Calculated properties

Cd<sub>2</sub>SnSe<sub>3</sub> (P-3m1)
functional: SevenNet-0 (machine-learned potential)
elastic constant C44: 26.01 GPa
Poisson's ratio (Hill average): 0.330
longitudinal speed of sound in a polycrystal: 3.672 km/s
transverse speed of sound in a polycrystal: 1.849 km/s
elastic Debye temperature: 210.8 K

Ga<sub>2</sub>AlNAs<sub>2</sub> (I-4m2)
functional: PET-OMAD-S (machine-learned potential)
elastic constant C44: 54.09 GPa
Poisson's ratio (Hill average): 0.294
Vickers hardness (empirical estimate): 6.378 GPa
longitudinal speed of sound in a polycrystal: 5.399 km/s
transverse speed of sound in a polycrystal: 2.915 km/s
elastic Debye temperature: 367.0 K

YAlO3 (R-3)
functional: SevenNet-0 (machine-learned potential)
elastic constant C44: 71.91 GPa
Poisson's ratio (Hill average): 0.324
longitudinal speed of sound in a polycrystal: 7.340 km/s
transverse speed of sound in a polycrystal: 3.747 km/s
elastic Debye temperature: 552.2 K
expt.: YAlO3 (perovskite structure, Pnma): longitudinal speed of sound 8.12 km/s (polycrystal), transverse speed of sound 4.57 km/s (polycrystal)

Zr<sub>2</sub>Nb<sub>2</sub>WC<sub>5</sub> (R-3m)
functional: PET-OMat-S (machine-learned potential)
elastic constant C44: 188.5 GPa
Poisson's ratio (Hill average): 0.244
longitudinal speed of sound in a polycrystal: 7.472 km/s
transverse speed of sound in a polycrystal: 4.349 km/s
elastic Debye temperature: 630.5 K

Pb<sub>2</sub>TiCrO<sub>6</sub> (P4/mmm)
functional: SevenNet-l3i5 (machine-learned potential)
elastic constant C44: 80.92 GPa

In<sub>2</sub>CS (P3m1)
functional: PET-OMAD-S (machine-learned potential)
elastic constant C44: 20.86 GPa
Poisson's ratio (Hill average): 0.299
longitudinal speed of sound in a polycrystal: 4.519 km/s
transverse speed of sound in a polycrystal: 2.420 km/s
elastic Debye temperature: 293.4 K

Ga7AlSb8 (P3m1)
functional: PET-OMAD-S (machine-learned potential)
elastic constant C44: 22.59 GPa

Hf2V3N5 (R-3m)
functional: MACE-MPA-0 (machine-learned potential)
elastic constant C44: 138.3 GPa
Poisson's ratio (Hill average): 0.296
longitudinal speed of sound in a polycrystal: 6.515 km/s
transverse speed of sound in a polycrystal: 3.506 km/s
elastic Debye temperature: 542.3 K

Sn<sub>5</sub>Ge<sub>3</sub>Pb<sub>4</sub> (P3m1)
functional: MACE-MPA-0 (machine-learned potential)
elastic constant C44: 8.84 GPa

Cd6S2Se3Te (P31m)
functional: MACE-MPA-0 (machine-learned potential)
elastic constant C44: 12.16 GPa

WCo<sub>3</sub>PtNi<sub>3</sub> (P-4m2)
functional: MACE-MPA-0 (machine-learned potential)
elastic constant C44: 139.9 GPa
Poisson's ratio (Hill average): 0.281
longitudinal speed of sound in a polycrystal: 5.381 km/s
transverse speed of sound in a polycrystal: 2.970 km/s
elastic Debye temperature: 430.4 K

TiMoCN (R3m)
functional: PET-MAD-S 1.6 (machine-learned potential)
elastic constant C44: 165.3 GPa
Poisson's ratio (Hill average): 0.301
longitudinal speed of sound in a polycrystal: 7.975 km/s
transverse speed of sound in a polycrystal: 4.258 km/s
elastic Debye temperature: 656.9 K